| Formula | Symmetry | Case | Theory | Remark | Result |
|---|---|---|---|---|---|
| CuAu-I ordered InGaAs2 | P-4m2 | As on Ga's site, net spin 1 μB at charge +1 and 0 μB at charge 0 | HSE06 | such barriers missed their lab check, and real ones can be far lower | classical capture barrier from the configuration-coordinate curves (electron capture at charge +1) 0.01 eV; Marcus capture barrier (electron capture at charge +1) 0.01 eV; classical capture barrier from the configuration-coordinate curves (hole capture at charge 0) 0.42 eV; Marcus capture barrier (hole capture at charge 0) 0.39 eV |
| non-crystalline In–Ga–Zn oxide with [In]:[Ga]:[Zn] = 4:1:1 | - | In atom (bonded to 5 O at 2.06 to 2.31 Å) (the higher in coupling of 2 such), defect-free, quenched sample 5 | r²SCAN | such values missed their lab check, which had only other elements; a learned potential made the glass | quadrupole coupling C_Q of ¹¹⁵In 425 MHz; field-gradient asymmetry η 0.20 |
| B substituted for Si at the coincidence interface of tetragonal MoSi2(110) and the Ti(0001) surface | - | one solute atom per 0.71 nm², matched at 4:9 surface cells, rotated by 0.1°, Ti strained by 2.8% and 2.5% | PBEsol | not checked against measurements; an idealized interface, with no sites tried inside the Ti; a lower structure may exist; a lower, rearranged form isn't counted; the solute relaxes over 1 Å off that site | segregation energy from a substitutional site in bulk MoSi2 (negative if bound) (most stable site) -0.85 eV |
| HfZrO4 | Pc | La on Zr's site next to Si on Hf's site, polar orthorhombic phase, Hf and Zr in alternate (001) planes, charge -1, C1 symmetry, local vibrational mode: the highest of 3, mainly a stretch of O-Si | r²SCAN | its lab check passed, but had no case like this | isotope shift of the harmonic wavenumber (³⁰Si in place of ²⁸Si at the defect's Si) -7.2 cm-1; isotope shift of the harmonic wavenumber (¹⁸O in place of ¹⁶O at an O 1.66 Å from the defect's Si) -24.0 cm-1 |
| otherwise H-covered Ge(110) | - | band of the S-H stretch of SH bonded to Ge (one mode per cell) at the reacting site after the step H2S(g) → SH* + H* (at two bonded surface atoms (bare Ge and bare Ge)), 1.4 nm² cell | rev-vdW-DF2 | not checked against measurements; the product may have lower forms | infrared intensity (per cell, field normal to the surface) 0.1 km/mol |
| amorphous ternary oxide containing gallium and zinc in a mole ratio of 5 to 1 | - | O atom (neighbours Ga at 1.80 Å (which has 4 O), Ga at 1.86 Å (6 O), Ga at 2.33 Å (5 O); 3.69 Å from the defect) at an O vacancy (charge 0; the missing O was bonded to 3 Ga; nearest metals Ga at 1.3 Å, Ga at 1.4 Å, Ga at 3.0 Å, Ga at 3.2 Å and Ga at 3.5 Å) | LAK ΔSCF on r2SCAN geometries | not checked against measurements; a learned potential made the glass; includes a lasting rearrangement of the glass | core-level O 1s binding-energy shift (relative to its element's mean in the defect-free film) -1.12 eV |
| Ba-substituted Pbca Hf0.5Zr0.5O2 (antipolar orthorhombic), Ba/(all cations) = 6.25%, compensating O vacancy site fraction = 3.12% | - | clamped to the polar phase's (001) plane at +2% biaxial strain, in its own lowest orientation, one quasi-random Hf15Zr15Ba2O62 cell | r²SCAN | not checked against measurements | energy relative to the polar Pca21 film -34.5 meV per formula unit |
| amorphous In-Ga oxide (In:Ga = 3:1) | - | O atom (bonded to 2 In and 1 Ga; 3.39 Å from the defect) at interstitial H (charge +1; as a hydroxyl; nearest metals In at 2.7 Å, In at 2.7 Å, In at 2.8 Å, Ga at 3.1 Å and In at 3.5 Å) | HSE06 on r2SCAN geometries | such values missed their lab check; a learned potential made the glass | quadrupole coupling C_Q of ¹⁷O 5.64 MHz |
| HfO2 | Pca2_1 | pair made of carbon substituting for oxygen and tantalum substituting for hafnium (C_O–Ta_Hf), in its lowest form at each charge | DD-r2SCAN | not checked against measurements | lowest principal value of the elastic dipole (positive if it expands the crystal) (charge -3, Fermi level at the valence band top) 8.7 eV; middle principal value of the elastic dipole (positive if it expands the crystal) (charge -3, Fermi level at the valence band top) 12.7 eV; highest principal value of the elastic dipole (positive if it expands the crystal) (charge -3, Fermi level at the valence band top) 25.7 eV |
| extra magnesium atom in a borosilicate glass with four B to 15 Si atoms | - | charge 0, mean over cells' lowest sites | HSE06 on r2SCAN geometries | not checked against measurements; the glass is a bond-switching model | solution energy (against a free Mg atom) -0.48 eV |
| AuAl2 | Fm-3m | self-supporting film (orientation (111), thickness 0.69 nm), 6 atomic layers, both faces Al-terminated and cut 0.87 Å above the next Au layer, 300 K, current along [1-21] | RPBE on rescaled r2SCAN geometries | not checked against measurements | ballistic conductance per width (Fermi level shifted by -0.2 eV) 6.83 G₀/nm; ballistic conductance per width (Fermi level shifted by -0.1 eV) 5.91 G₀/nm; ballistic conductance per width (Fermi level shifted by +0.1 eV) 7.60 G₀/nm; ballistic conductance per width (Fermi level shifted by +0.2 eV) 6.68 G₀/nm |
| short-circuited TiN(111)/ZrO2(001)/TiN(111) capacitor with a polar Pca2_1 film and Ti-terminated electrodes | - | 8 cation planes thick, rock-salt TiN strained to fit the film, abrupt single-domain model, polarization counted from cubic fluorite, with 1 O removed for each outermost cation at its top interface, polarized away from the top interface, planes counted from the interface that the polarization points away from | r2SCAN+rVV10 | not checked against measurements | density of states at the Fermi level in cation plane 7 0.081 per eV per cation; density of states at the Fermi level in cation plane 8 0.35 per eV per cation |
| interstitial W in amorphous HfO2 | - | charge 0, mean over cells' lowest sites | r2SCAN+rVV10 on r2SCAN geometries | not checked against measurements; a learned potential made the glass; the glass settled further in some cells | solution energy (against bulk W) 4.20 eV; solution energy (against a free W atom) -4.16 eV |
| IrAl3 | P63/mmc | Na3As-type structure, in shear on (01-10) along [2-1-10], other stresses relaxed | r²SCAN | - | shear modulus (at small strain) 38 GPa |
| surface reaction SiH3Cl* → SiH3* + Cl* on CsCl-type RuSi (110), Ru/Si-terminated, carrying 14.4 Si per nm² beforehand | - | 0.97 nm² cell | rev-vdW-DF2 | this method missed its lab check on clean surfaces' barriers | activation barrier from the adsorbed reactant 0.85 eV; energy of the transition state relative to the gas-phase reactant 0.53 eV |
| polar orthorhombic (Pca21) ZrO2 with Al on 3.12% of the cation sites and H on 1.56% of the anion sites | - | stress-free, one quasi-random Zr31AlO63H cell, uniform polarization reversal with the polar and spacer layers swapping roles | LDA | the same calculation in r2SCAN+rVV10 missed its lab check; real films switch at far lower fields | intrinsic coercive field from the path's steepest slope (forward) 9.8 MV/cm; intrinsic coercive field from the path's steepest slope (backward) 7.9 MV/cm |
| alpha-Al2O3 | R-3c | arsenic substituting for aluminum (As_Al), net spin 1 μB at charge -3 and 0 μB at charge -4, in a metastable form at charge -3 | DD-r2SCAN | one charge is never the lowest (negative U); an unsure charge correction; such values missed their lab check | relaxation energy (charge -3, from the geometry of charge -4) 1.63 eV; Huang Rhys factor (charge -3, from the geometry of charge -4) 52; effective phonon energy (charge -3, along the -3/-4 configuration coordinate) 26 meV; relaxation energy (charge -4, from the geometry of charge -3) 2.05 eV; Huang Rhys factor (charge -4, from the geometry of charge -3) 48; effective phonon energy (charge -4, along the -3/-4 configuration coordinate) 37 meV |
| V2N | P-31m | oxygen interstitial (O_i), most stable site, O taken from H2O with release of H2 | RPBE on rescaled r2SCAN geometries | not checked against measurements | solution energy (without zero-point energy) 0.72 eV; solution energy (with zero-point energy from r2SCAN) 0.52 eV |
| Cu3Al | Pmmn | self-supporting film (orientation (010), thickness 1.16 nm), with the a axis shorter than b, 9 atomic layers, both faces Al/Cu-terminated, 300 K, current along [100] | r²SCAN | not checked against measurements | ballistic conductance per width 13.7 G₀/nm; ballistic conductance per cross-sectional area 0.916 ×10¹⁵ S/m²; ratio to the bulk's ballistic conductance per area 0.871; ratio to the bulk's conductivity (at the same constant relaxation time) 0.925 |
| oxidative attack of H2O2 on the Ge–Sn bond of the GeF3–SnH3 cluster model of GeSn in water | - | 3 further explicit waters, etchant at 1 mol/L, multistep oxidation | PBE0-D3(BJ)/SMD//B3LYP-D4 | this method missed its lab check | Gibbs energy of the first intermediate relative to the separated reactants (adduct, 25 °C) 30.9 kJ/mol; Gibbs energy of the second transition state relative to the separated reactants (Sn-O forms, Ge-Sn breaks and Ge-O breaks, 25 °C) 79.4 kJ/mol; Gibbs energy of the second intermediate relative to the separated reactants (with the bond broken and nothing in its place, 25 °C) 31.3 kJ/mol; Gibbs energy of the third transition state relative to the separated reactants (Sn-O forms and Sn-O breaks, 25 °C) 72.0 kJ/mol; Gibbs energy of the third intermediate relative to the separated reactants (with the bond broken and nothing in its place, 25 °C) 44.8 kJ/mol |
| zircon (ZrSiO4) | - | silicon vacancy (V_Si), net spin 0 μB at charge -2 and 1 μB at charge -3, in a metastable form at charge -2 | HSE06 + one-dimensional multiphonon theory | one charge is never the lowest (negative U); a lower electronic state was found; the carrier changes its orbital on the way; one vibration describes it poorly; near or past the s-wave limit, so it only shows fast capture; such values missed their lab check badly, and real capture can be far faster | direct multiphonon capture cross-section at 300 K (hole capture at charge -3) 1.9e-12 cm²; direct multiphonon capture cross-section at 150 K (hole capture at charge -3) 3.5e-12 cm²; direct multiphonon capture cross-section at 450 K (hole capture at charge -3) 1.3e-12 cm²; direct multiphonon capture coefficient at 300 K (hole capture at charge -3) 1.1e-05 cm³/s; activation energy of the capture cross-section near 300 K (hole capture at charge -3) -0.02 eV |
| non-crystalline In–Ga–Zn oxide with [In]:[Ga]:[Zn] = 1:3:6 | - | O atom (neighbours Ga at 1.83 Å (which has 4 O), Ga at 1.89 Å (4 O), In at 2.25 Å (6 O)), defect-free, quenched sample 5, 1 eV broadening, energy scale calibrated to ZnO's measured peak | r2SCAN with half a core hole | not checked against measurements; a learned potential made the glass | peak cross-section of the O K-edge absorption (1st of 3 peaks) 1.05 Mb; peak cross-section of the O K-edge absorption (2nd of 3 peaks) 1.07 Mb; peak cross-section of the O K-edge absorption (3rd of 3 peaks) 0.42 Mb |
| NH2 adsorbed on Si(111), with one OH on each top Si atom | - | coverage 0.87 per nm², intact | r2SCAN+rVV10 | not checked against measurements; an idealized termination | adsorption energy (negative if bound) -1.90 eV |
| clean (010)-oriented NiSi surface (Pnma convention, b shorter than a and c) | - | Cl atom (in Cl3Ta; bonded to Ta, and to Ni of the surface; one of 2 alike) of reacted TaCl5 (split into Cl3Ta (on Ni and Si) and 2 × Cl (on Si)), coverage 0.89 per nm² | PBEsol ΔSCF on r2SCAN+rVV10 geometries | not checked against measurements; the thin slab distorts; the surface is metastable, as it has a lower form; other products may be lower | core-level Cl 2p3/2 binding-energy shift (relative to Cl bonded to Ta in gaseous TaCl5, a mean over 5 such atoms, after adding the adsorbate-free surface's work function) -1.96 eV |